According to DFT-r2SCAN, ordered Mg₀.₄Cd₀.₆Se (Cmc2₁, orthorhombic) has a minimum principal converse piezoelectric coefficient d with the field along the polar axis of -3.8 pC/N, a maximum thickness-shear electromechanical coupling coefficient k² of 3.0 %, a largest transverse piezoelectric stress coefficient e31,f of a film clamped in plane of 0.31 C/m2, a maximum energy harvesting figure of merit e31,f²/ε of 1.3 GPa and a piezoelectric sensing figure of merit of a clamped film of 4.0 GV/m.
According to DFT-r2SCAN, ZnAl2GeN4 (Pmn21) has a minimum principal converse piezoelectric coefficient d with the field along the polar axis of -1.6 pC/N, a maximum thickness-shear electromechanical coupling coefficient k² of 3.0 %, a largest transverse piezoelectric stress coefficient e31,f of a film clamped in plane of 0.72 C/m2 and a maximum energy harvesting figure of merit e31,f²/ε of 5.9 GPa.